Simulation summary

r2SCAN+rVV10 run on bare Al(111), reaction Et* → CH2=CH2* + H* (ligand's decomposition on a metal; following C2H6 → Et* + H), 1.10 nm² cell finished: C-H distance at the transition state (a bond that the reaction breaks) = 1.89 Å, lower bound on the transition state's imaginary frequency = 407 cm-1
DFT-HSE06 run on alpha-quartz silicon(IV) oxide, Cu interstitial next to a Ga dopant on a Si site (Cu_i–Ga_Si), charge +1, spin 1/2, about C1 symmetry, nucleus: Si with 4 O at 1.59 to 1.64 Å, 2.82 Å from the atom with the most spin (remark: the isotropic part lacks core polarization) finished: isotropic ²⁹Si hyperfine coupling a = 2.19 MHz, axial ²⁹Si hyperfine coupling b (A∥ = a + 2b) = 0.56 MHz
ωB97X-D3(BJ) run on the gas-phase abstraction Cu(hfac)(vtms) + CH3 → Cu(Si(CH2)(CH3)2(CHCH2))(hfac) + CH4, hfac: hexafluoroacetylacetonate, vtms: vinyltrimethylsilane, SiC5H12 finished: Hirshfeld charge on the Cu in the first product = 0.54 e, C-H distance (new bond in the second product) = 1.10 Å, C-H Mayer bond order (new bond in the second product) = 1.00, Hirshfeld charge on the C in the second product = -0.17 e
HISS run on Cl_O in amorphous In-Ga-Zn-O (In:Ga:Zn = 4:2:3), at an O site originally bonded to In at 2.05 Å, In at 2.10 Å, In at 2.11 Å (remark: a learned potential made the glass; not checked against measurements; one site in one model; includes a lasting rearrangement of the glass) finished: reaction energy of filling the O vacancy (negative if favourable) (from ½Cl2, charge 0 when empty and +1 when filled, Fermi level at the conduction band minimum) = -1.54 eV, reaction energy of filling the O vacancy (negative if favourable) (from ½Cl2, charge +2 when empty and +1 when filled, Fermi level at the conduction band minimum) = -2.86 eV
DFT-PBEsol run on V at the Ru/TiN coincidence phase boundary, (0001) plane of Ru against the Ti-terminated (111) plane of TiN, one solute atom per 1.01 nm², matched at 16:13 surface cells, rotated by 13.9°, TiN strained by 0.3% and 0.3% (remark: the same calculation in r2SCAN missed its lab check; an idealized interface, with no sites tried inside the TiN; the conductor would break within itself first) finished: Rice-Wang change in the work of separation per solute atom (negative if embrittling) (solute on the TiN fracture surface) = 2.10 eV
r2SCAN on HSE06 geometries run on wurtzite AlN (P63mc), Be on Al's site next to C on N's site, charge -1, spin 1/2, about C3v symmetry, nucleus: N with 4 Al at 1.88 to 1.93 Å, 3.02 Å from the atom with the most spin, mean of 3 alike (remark: in a test radical the isotropic part was over 25% off the all-electron value) finished: isotropic ¹⁴N hyperfine coupling a = 6.92 MHz, axial ¹⁴N hyperfine coupling b (A∥ = a + 2b) = 1.83 MHz
optB88-vdW//rev-vdW-DF2 run on elementary step Al(N(CH3)2)Cl2* ⟶ AlCl2* + N(CH3)2* on Al/Ru-terminated RuAl(110) (remark: the same calculation in rev-vdW-DF2 missed its lab check) finished: activation barrier from the adsorbed reactant = 0.59 eV, energy of the transition state relative to the gas-phase reactant = -2.01 eV
DLPNO-CCSD(T)/CBS//B3LYP-D4 plus ωB97M-V/SMD solvation run on Si–N bond rupture upon HF attack on the silicon nitride model compound Si(OH)3-NHSiH3 in aqueous media, 1 further explicit water, etchant at 1 mol/L, associative path (remark: this method missed its lab check; the change with temperature is unreliable; ωB97M-V's Si-N barriers are far below those from measured etch rates) finished: log10 of the Eyring rate per bond in s⁻¹ (80 °C, 1 mol/L of etchant) = 1.1
r2SCAN+rVV10 run on OH on 4H-SiC(000-1) terminated by one H atom per surface C atom, coverage 1.02 per nm², intact (remark: not checked against measurements; a bond of the surface opens) finished: adsorption energy (negative if bound) = -1.56 eV
DFT-r2SCAN run on GaAs (F-43m), interstitial O at the As core of the 90° Shockley partial, Burgers vector 1/6⟨112⟩, line along ⟨110⟩, glide plane (111), core structure: glide set, with the double-period reconstruction, one defect per 16.0 Å of line (remark: this method missed its lab check in Si) finished: binding energy to the dislocation (positive if they attract, Fermi level 0.2 eV above the valence band) = 1.03 eV, binding energy to the dislocation (positive if they attract, Fermi level 0.82 eV above the valence band) = 1.79 eV
HSE06 ΔSCF on r2SCAN+rVV10 geometries run on clean β-Ga2O3(010) surface, surface O atom (bonded to H and 2 Ga; donating an H bond to O; 0.1 Å below the adsorbate-free surface's top heavy atom; one of 2 alike) beside reacted H2O2 (split into O2 (on Ga) and 2 × H (on O)), coverage 0.73 per nm² (remark: its lab check passed, but had no case like this; the surface is metastable, as it has a lower form; other products may be lower) finished: core-level O 1s binding energy (from the vacuum level of the adsorbate-free surface, calibrated to one measured line) = 537.67 eV, core-level O 1s binding-energy shift (relative to the substrate's own line) = 1.38 eV
r2SCAN on HSE06 geometries run on hafnon (hafnium(IV) silicate), Si monovacancy (V_Si), charge +2, spin 2, about Cs symmetry, nucleus: Hf with 8 O at 2.06 to 2.30 Å, 4.68 Å from the atom with the most spin (remark: a lower, rearranged state exists; the state is in doubt; the isotropic part lacks core polarization) finished: isotropic ¹⁷⁷Hf hyperfine coupling a = -7.18 MHz, axial ¹⁷⁷Hf hyperfine coupling b (A∥ = a + 2b) = 0.37 MHz
HSE06 on r2SCAN geometries run on amorphous In-Ga-Zn-O (In:Ga:Zn = 2:1:1), H atom (neighbours Zn at 1.84 Å (which has 4 O), Ga at 1.86 Å (4 O), In at 1.97 Å (5 O); nearest O at 2.46 and 2.58 Å) at an O vacancy holding one H (charge +1; as H on metal; the missing O was bonded to 1 In, 2 Ga and 1 Zn; nearest metals Ga at 1.8 Å, Zn at 1.8 Å, In at 2.2 Å, Ga at 2.9 Å and In at 3.7 Å) (remark: such values missed their lab check, which had only other elements; a learned potential made the glass) finished: quadrupole coupling C_Q of ²H = -0.035 MHz, field-gradient asymmetry η = 0.62
DFT-HSE06 run on monoclinic indium gallium zinc oxide (InGaZnO4) (P2/m, no. 10), Li dopant on a Zn site next to a F dopant on an O site (Li_Zn–F_O), with its cations ordered, on the O site with 3 In + 1 Zn neighbours at a mean 2.12 Å, net spin 2 μB at charge +2 and 1 μB at charge +1 (remark: one charge would lose its carrier to a band; such values missed their lab check) finished: effective phonon energy (charge +2, along the +2/+1 configuration coordinate) = 28 meV, relaxation energy (charge +1, from the geometry of charge +2) = 1.19 eV, Huang Rhys factor (charge +1, from the geometry of charge +2) = 31, effective phonon energy (charge +1, along the +2/+1 configuration coordinate) = 34 meV, emission width at 0 K (electron capture at charge +2) = 0.52 eV
r2SCAN ΔSCF on r2SCAN+rVV10 geometries run on OH- and H-passivated Ge(100)-2×1 (one of each per dimer, OH lining one side of the row and H the other), O atom (bonded to 2 Ge of the surface) of reacted N2O (split into N2 (with no bond to the surface) and O (on Ge)), coverage 0.78 per nm² (remark: other products may be lower) finished: core-level O 1s binding energy (from the vacuum level of the adsorbate-free surface, calibrated to one measured line) = 534.88 eV
r2SCAN ΔSCF on r2SCAN+rVV10 geometries run on amorphous HfO2 surface at a coverage of 6.7 F atoms per nm², Cl atom (bonded to 2 Hf of the surface) of reacted Si2Cl6 (split into Cl5FSi2 (with F from the slab, on Hf) and Cl (on Hf)), coverage 0.84 per nm² (remark: its lab check passed, but had no case like this; one small patch, and a learned potential made the glass; the surface is metastable, as it has a lower form; other products may be lower) finished: core-level Cl 2p3/2 binding energy (from the vacuum level of the adsorbate-free surface, calibrated to one measured line) = 204.57 eV
HSE06 ΔSCF run on SiO2/Si0.75Ge0.25(110) stack with the Si0.75Ge0.25 coherently strained to silicon, Si atom (bonded to 4 O at 1.58 to 1.76 Å; 2.4 Å from the defect's centre; 6.0 Å into the amorphous SiO2 from the other interface) at interstitial H (charge +1; 4.9 Å into the amorphous SiO2 from the interface) in a stack (remark: atoms' shifts narrowly missed their lab check; one small model of the interface; the frozen core made Si's shifts 12% too large in test molecules) finished: core-level Si 2p binding-energy shift (relative to the same atom without the defect) = 2.00 eV
r2SCAN+rVV10 run on adsorbed rhenium cluster of 6 atoms on clean GaN(10-10), lowest heaped or upright form finished: shortest Re-Re distance within the cluster = 2.24 Å, shortest distance to a surface N atom = 1.95 Å, net Bader charge on the cluster = 1.14 e, net Hirshfeld spin moment on the cluster = 2.0 μB, adhesion energy against the free cluster frozen in this shape (positive if bound) = 12.18 eV
HISS run on wurtzite zinc monoxide, Zn monovacancy next to a Cu dopant on a Zn site (V_Zn–Cu_Zn), net spin 4 μB at charge +1 and 3 μB at charge 0 (remark: the spin is unsure; such values missed their lab check) finished: relaxation energy (charge +1, from the geometry of charge 0) = 0.91 eV, Huang Rhys factor (charge +1, from the geometry of charge 0) = 31, effective phonon energy (charge +1, along the +1/0 configuration coordinate) = 25 meV, relaxation energy (charge 0, from the geometry of charge +1) = 1.07 eV, Huang Rhys factor (charge 0, from the geometry of charge +1) = 31, effective phonon energy (charge 0, along the +1/0 configuration coordinate) = 30 meV
rev-vdW-DF2//r2SCAN+rVV10 run on Si(110) surface with each topmost Si atom bonded to one H atom, etch step (*Si)(*SiH)2Si• + CF3I(g) → (*Si)(*SiH)2SiI + CF3(g) (the dangling bond taking I from CF3I), 1.25 nm² cell (remark: not checked against measurements) finished: adsorption energy before reaction (negative if bound) = -0.28 eV, reaction energy (from the separated reactants to the separated products) = -0.49 eV, reaction energy (from the separated reactants to the adsorbed products, before desorption) = -0.66 eV, desorption energy of the gaseous product = 0.17 eV
r2SCAN+rVV10 run on clean Ag(111), reaction Ti(NMe2)4 → Ti(NMe2)3* + NMe2* (dissociative adsorption), 1.15 nm² cell (remark: not checked against measurements) finished: adsorption energy before reaction (negative if bound) = -1.23 eV, reaction energy (from the separated reactants to the product) = -0.48 eV
ωB97M-V//ωB97X-D3(BJ) run on gas-phase reaction ReF6 + H2O2 → Re(OOH)F5 + HF (remark: this method missed its lab check on activation energies; strong spin-orbit coupling is left out) finished: activation enthalpy at 298 K (from separated reactants, doublet path) = 54.9 kJ/mol
DFT-r2SCAN run on cubic SrTiO3 (Pm-3m) doped with Zr on 12.5% of the Ti sites (2.1×10²¹ cm⁻³), periodic array of neutral dopants, at the undoped r2SCAN lattice (remark: not checked against measurements; forms that distort the whole host were lower) finished: mean linear lattice strain if the cell were freed = 0.821 %, linear lattice strain per dopant density = 3.91 Å³, calculated change in the band gap from the dopants' lattice strain alone = -0.055 eV
harmonic transition-state theory on r2SCAN+rVV10//rev-vdW-DF2 run on the reaction H2* + F* → HF* + H* on Al-terminated D023-ZrAl3(110) (remark: the same calculation in rev-vdW-DF2 missed its lab check on barriers; no saddle was found on the path) finished: log10 of the forward rate constant in s⁻¹ (200 °C, per site at unit coverages) = -6.0, log10 of the forward rate constant in s⁻¹ (300 °C, per site at unit coverages) = -3.0, log10 of the forward rate constant in s⁻¹ (400 °C, per site at unit coverages) = -0.8, log10 of the backward rate constant in s⁻¹ (300 °C, per site at unit coverages) = 12.0